Simulation summary

C2H5* fragmentation step giving CH3* + CH2* on an Mo(110) slab
functional: r2SCAN+rVV10//rev-vdW-DF2
remark: not checked against measurements
reaction energy at infinite separation of the adsorbed species: -0.49 eV

reaction Ir(Me-amd)(CO)2* → Ir(CH3NC(CH3)NCH2)(CO)2* + H* on Al/Ir-terminated IrAl(110), Me-amd: N,N'-dimethylacetamidinate
functional: rev-vdW-DF2
remark: this method puts whole depositions too far uphill
reaction energy at infinite separation of the adsorbed species: -0.12 eV

Ru(0001) with 1.0 O per nm² on its terrace, etch step *RuO + *O → RuO2(g) (the Ru is an adatom, and takes O from the terrace), 1.01 nm² cell
functional: r2SCAN+rVV10
remark: not checked against measurements; a structure isn't fully relaxed; its electronic state is in doubt; the open-shell product is less sure
reaction energy to the separated products: 5.73 eV
product desorption energy: 5.27 eV
desorption energy of the gas-phase product from its most stable adsorbed configuration found: 5.45 eV

WO2(C2H5)Cl* → WO2(C2H4)Cl* + H* on W(110)
functional: optB88-vdW//rev-vdW-DF2
remark: this method puts whole depositions too far uphill
reaction energy at infinite separation of the adsorbed species: -0.57 eV